Simulation summary

Formula	Symmetry	Case	Method	Zn–Al nearest-neighbour bond length for charge +2 [Å]	Zn–Al nearest-neighbour bond length for charge +1 [Å]	Zn–Al nearest-neighbour bond length for charge 0 [Å]
ordered AlSb0.75As0.25	P-43m	Zn interstitial defect, an ordered alloy	DD-RSH-CAM	2.81	2.82	2.83